First-principles data

PF3 [Ama2], +1.5% biaxial strain in the (100) plane by r²SCAN+D3(BJ) → electron effective mass m* 2.03 m_e